Calculated properties

When gaseous Hf(allyl)(NMe2)3 (name: (allyl)tris(dimethylamido)hafnium) is calculated with G0W0@ωB97X-D3(BJ)//ωB97X-D3(BJ) (remark: not checked against measurements), the vertical ionization energy from occupied level 13 (counted from the HOMO, degenerate levels as one) is 14.6 eV, the vertical ionization energy from occupied level 14 (counted from the HOMO, degenerate levels as one) is 15.0 eV, the vertical ionization energy from occupied level 15 (counted from the HOMO, degenerate levels as one) is 15.3 eV, the vertical ionization energy from occupied level 16 (counted from the HOMO, degenerate levels as one) is 15.7 eV, the vertical ionization energy from occupied level 17 (counted from the HOMO, degenerate levels as one) is 16.1 eV and the vertical ionization energy from occupied level 18 (counted from the HOMO, degenerate levels as one) is 18.4 eV.